Simulation summary

With a mean-field microkinetic model on r2SCAN+rVV10//rev-vdW-DF2 (worse than guessing on published processes), we obtain for thermal ALD of Ru on Ru(0001) from Ru(EtCp)(dmpd), then O2, then H2 (doses: 10 Pa for 2 s then 100 Pa for 10 s then 100 Pa for 10 s, with 5 s purges, dmpd: 2,4-dimethylpentadienyl) (remark: this model missed its lab check; the model has no sink for the precursor's carbon, so any that stays limits growth; no sign that the precursor is stable) a maximum ALD window temperature in a 50–400 °C scan of 400 °C.

Calculations on thermal ALD of Rh on Rh(111) using Rh(CH₂CHCH₂)₃ and NH₃ (doses: 10 Pa for 2 s then 100 Pa for 10 s, with 5 s purges) with a mean-field microkinetic model on optB88-vdW//rev-vdW-DF2 (worse than guessing on published processes) (remark: this model missed its lab check; the model has no sink for the precursor's carbon, so any that stays limits growth; no sign that the precursor is stable) yield a maximum ALD window temperature in a 50–400 °C scan of 400 °C.